{"compound": "Mg4 Pb1 Pd6 Sn1", "space_group": "C2/m", "method": "HISS", "calculated bandgap [eV]": 0.00}
{"compound": "Am1 I3", "space_group": "P6_3/m", "method": "PBEsol", "mass per unit volume [g/cc]": 7.166, "mean distance to the closest neighbouring atom [Å]": 3.165, "unit-cell edge length a [Å]": 8.785, "lattice parameter c [Å]": 4.325, "average nearest-neighbor distance at the 11-coordinate I site [Å]": 3.677, "experiment": "Am1 I3 (orthorhombic, Cmcm): density 6.9 g/cm³ (298 K)"}